RPBE//rev-vdW-DF2 run on *CH2C(O)CCHCHC → *CHC(O)CCHCHC + *H over Rh(211) finished: E_TS − E_IS, with the adsorbed reactant as initial state = 0.95 eV
LDA run on wurtzite-type AlN with lutetium substituted on 4.17% of the cation sites, zero stress, one Al46Lu2N48 SQS supercell, best unconstrained minimum-energy path found for switching 48 f.u. (remark: not checked against measurements) finished: polarisation switching barrier = 87.7 meV per formula unit
HSE06 (partly with r2SCAN force constants) + T-matrix and Boltzmann transport run on zinc selenide, Sn incorporated on the Zn sublattice, charge +2, defect conc. 1E20 cm-3, w/o free-carrier scattering (remark: the same calculation in r2SCAN missed its lab check on dopants that give free carriers; the defect's scattering is probably a little low; the change in the bonds probably reaches beyond the atoms calculated) finished: lattice thermal conductivity κ_L at room temperature including only the force-constant perturbation of the defect = 14.4 W/(m·K)
DD-PBE0 on HSE06 geometries run on BN in F-43m, interstitial N, charge 0, spin 1/2, about D2 symmetry finished: total boron spin population = 0.10 electrons, total nitrogen spin population = 0.90 electrons